1. SrAl2SiO3N2 (space group P212121): r2SCAN piezoelectric stress coefficient e33 maximized over crystal orientation 0.18 C/m2, maximum d33 over all directions 1.4 pC/N, maximum shear piezoelectric charge constant 4.0 pC/N, magnitude of dh 0.0 pC/N, highest longitudinal piezoelectric coefficient g 14.8 mV m/N, (k_t²)_max 0.1 %
2. BaCrSeO6 (space group C2): r2SCAN and HSE06 piezoelectric stress coefficient e33 maximized over crystal orientation 0.55 C/m2, maximum d33 over all directions 11.2 pC/N, maximum shear piezoelectric charge constant 28.8 pC/N, magnitude of dh 1.9 pC/N, highest longitudinal piezoelectric coefficient g 82.8 mV m/N, (k_t²)_max 1.1 %